Simulation summary

r²SCAN+rVV10 predicts that francisite-type BiCu3O2(SeO3)2Br has a formation energy of -0.95 eV/atom.
r2SCAN predicts that KAlF4 (potassium aluminium tetrafluoride) in P4/mmm has a formation energy of -3.64 eV/atom.
r2SCAN gives YZrGe in I4/mmm a formation energy of -0.79 eV/atom.
r2SCAN predicts that ScMn3Rh3P4 in P-6m2 has a formation energy of -0.91 eV/atom.
r2SCAN gives K3Mg2US6 in C2/m a formation energy of -1.66 eV/atom.
r²SCAN+rVV10 predicts that Ta3SeIBr6 in P3m1 has a formation energy of -0.99 eV/atom.
r2SCAN predicts that LaScAgZn in F-43m has a formation energy of -0.23 eV/atom.
r2SCAN gives La8IrZn2 in C2/m a formation energy of -0.29 eV/atom.
r2SCAN predicts that Au7GaGe2 in Cmmm has a formation energy of 0.01 eV/atom.
r²SCAN+U gives Li7NpO6 in R3 a formation energy of -2.38 eV/atom.
r2SCAN predicts that AgS in Cmcm has a formation energy of -0.07 eV/atom.
r²SCAN+U predicts that Cs3NaPu2Cl9 in P-3m1 has a formation energy of -2.35 eV/atom.
r2SCAN gives Sc4As2PSe in P2/m a formation energy of -1.72 eV/atom.
r2SCAN predicts that Ca2Rh5Ga2Si in P4/mbm has a formation energy of -0.70 eV/atom.
r²SCAN+U gives FeP4O12 in P2_1 a formation energy of -2.12 eV/atom.
r2SCAN gives SrLa2Co in P-3m1 a formation energy of 0.04 eV/atom.
r²SCAN+rVV10 predicts that C16H15FN2Pd in C2/c has a formation energy of -0.06 eV/atom.
r²SCAN+U gives Ga2AlCrO6 in R3 a formation energy of -2.51 eV/atom.
r2SCAN predicts that Pd6Ga2B in Fm-3m has a formation energy of -0.45 eV/atom.
r²SCAN+rVV10 gives FrKTe in Pnma a formation energy of -1.23 eV/atom.
r2SCAN gives Ti3FeCo4 in P4/mmm a formation energy of -0.35 eV/atom.
r2SCAN gives RhAg2Au8 in C2/m a formation energy of 0.01 eV/atom.
r2SCAN gives Zr6NiBi2 in P-62m a formation energy of -0.44 eV/atom.
r2SCAN predicts that Y2Cr3O12 in Pba2 has a formation energy of -2.49 eV/atom.
r2SCAN gives V2GeC in R3m a formation energy of -0.50 eV/atom.
r2SCAN predicts that PdPt4Cu in P4/mmm has a formation energy of -0.06 eV/atom.
r²SCAN+rVV10 predicts that NaBaAuSnS4 in I-4 has a formation energy of -1.08 eV/atom.
r2SCAN predicts that InGa in P2_1/m has a formation energy of 0.05 eV/atom.
r²SCAN+rVV10 predicts that RuSn6Bi2 in P-62m has a formation energy of 0.04 eV/atom.
r²SCAN+rVV10 predicts that C12H8Cl2N4Ni in P2_1/c has a formation energy of -0.04 eV/atom.
r2SCAN predicts that Na2WTe4O12 in C2/c has a formation energy of -1.54 eV/atom.
r2SCAN predicts that Ca3Ag3Zn8 in Immm has a formation energy of -0.26 eV/atom.